{"compound": "AlAsTe", "space_group": "Pnma", "method": "vdW-DF3-opt2", "density [g/cm³]": 4.64, "energy above competing phases [meV/atom]": 63}
{"compound": "K2Ge2O5", "space_group": "C2/c", "method": "r²SCAN+rVV10", "density [g/cm³]": 3.25, "energy above competing phases [meV/atom]": 53, "cohesive energy [eV/atom]": 4.62}